First-principles data

diamond cubic Si (Fd-3m), Cd on Si's site, charge 0, spin 1, about C3v symmetry, nucleus: Si with 4 Si at 2.35 to 2.36 Å, 3.71 Å from the atom with the most spin, mean of 3 alike by DD-PBE0 on HSE06 geometries (remark: the ground state is unsure) -> integrated spin magnetization in the atom's Voronoi volume 0.023 electrons
4H-SiC (P63mc), interstitial C next to interstitial F, 4H polytype, charge -2, spin 1/2, about Cs symmetry, nucleus: Si with 5 C at 1.90 to 1.93 Å, 1.93 Å from the atom with the most spin by r2SCAN on HSE06 geometries -> integrated spin magnetization in the atom's Voronoi volume 0.057 electrons